| Compound | Case | Method | Remark | net Ni GPC at 300 °C [atoms/nm²] | net Ni GPC at 400 °C [atoms/nm²] |
|---|---|---|---|---|---|
| thermal ALD of Ni on Ni(111) from Ni(CO)4, then H2O | doses: 10 Pa for 2 s then 100 Pa for 10 s, with 5 s purges | a mean-field microkinetic model on optB88-vdW//rev-vdW-DF2 (worse than guessing on published processes) | this model missed its lab check; the model has no sink for the precursor's carbon, so any that stays limits growth; unlimited, CVD-like growth from an endless supply of gas, with solid C favoured | 160000 | 160000 |